Calculated properties

We ran GGA-PBEsol on Mg₂RhCoSb₂ [Ibam] and found that its formation energy is -0.4 eV/atom.
We ran vdW-DF-C09 on SnGe₅ [Cmc2₁] (remark: doubtful: it includes the strain energy of another functional's geometry) and found that its formation energy is 0.0 eV/atom.
When ScZr₂Co [Pnma] is calculated with GGA-PBEsol, the formation energy is -0.2 eV/atom.
When Ge₃Si₂C [P3m1] is calculated with GGA-PBEsol, the formation energy is 0.4 eV/atom.